rhombohedral Zr3O2 (R-3c, rhombohedral) by r²SCAN → resistivity at 300 K of a square wire 8 nm wide in r2SCAN, with any correction for spin-orbit coupling 104.6 μΩ cm, Drude lifetime of the electrons at 300 K in r2SCAN, with any correction for spin-orbit coupling 27.6 fs, phonon-limited resistivity at 77 K by Ziman's formula in r2SCAN, with any correction for spin-orbit coupling 8.61 μΩ cm, plasma energy in r2SCAN, with any correction for spin-orbit coupling 1.61 eV, rise of the phonon-limited resistivity with temperature at 300 K 0.390 % per K, ratio of the highest to the lowest resistivity by direction in r2SCAN, with any correction for spin-orbit coupling 1.38